Computed values

Task: estimate the optB88-vdW//r2SCAN+rVV10 result for bis(N,N'-diisopropylacetamidinato)manganese adsorbed on bare Cu(111) (1.48 nm² cell) (remark: not checked against measurements; crowded by its periodic images; the adsorbed molecule has a nearly broken bond).
Answer: molecular adsorption energy (negative if bound) -2.19 eV